Computed values

Calculations on the Sr-Pt-Ga compound SrPtGa3 (No. 15) with r2SCAN yield a density of states within about 0.4 eV of the Fermi energy of 0.318 states/eV per atom.